First-principles data

| Compound | Case | Method | Remark | log10 of the ratio of the uptake rate on W(110) to that on Si3N4 at 150 °C |
|---|---|---|---|---|
| bare W(110) versus amorphous Si3N4 with 4.3 NH2 and 4.3 NH per nm² | initial uptake of Mo(CO)6 after the inhibitor trimethoxy(propyl)silane (100 Pa; a layer with a one-molecule gap in each cell wherever it stays), precursor at 10 Pa | transition-state theory on rev-vdW-DF2//r²SCAN+rVV10 (no better than guessing on published processes) | this method missed its lab check on sticking probabilities; first steps on ideal surfaces, not a film's selectivity; one patch of a glass that a learned potential made; the slab has a lower form; this approach missed its lab check on selectivity | 13.2 |